Simulation summary

## OH-terminated amorphous SiO2 (4.1 OH nm⁻²), band of the bend of CH bonded to two C and Hf (mixed with the C-C stretch of CH bonded to two C and Hf; the 3rd highest in wavenumber of 5 such; 2 modes per cell) at the reacting site before the step O-H* + O-Hf(C5H5)(NMe2)2* → (O)2Hf(C5H5)(NMe2)* + HNMe2 (earlier: HfCp(NMe2)3 binds at O-H and loses NMe2 as HNMe2), simulation cell of 1.5 nm²
r²SCAN+rVV10 results
remark: one small patch, and a learned potential made the glass
share of the named motion in the band: 58 %

## silicon (001) (clean, 2x1 reconstruction), band of the scissor of SiH2 bonded to Si (mixed with the scissor of SiH2 bonded to two Si; one mode per cell) at the reacting site after the step Si2H6(g) → Si2H5* + H* (at the two atoms of one dimer (bare Si and bare Si)), simulation cell of 2.4 nm²
r²SCAN+rVV10 results
remark: the product may have lower forms
share of the named motion in the band: 70 %

## Si3N4(0001) (β phase, clean surface), band of the symmetric Si-N stretch of N bonded to Hf and two Si (mixed with the skeletal bend at Si bonded to Cl, Hf and three N; one mode per cell) at the reacting site after the step HfCl4 → HfCl3* + Cl*, simulation cell of 1.5 nm²
r²SCAN+rVV10 results
remark: the product may have lower forms; less sure, as it couples to atoms that were held
share of the named motion in the band: 39 %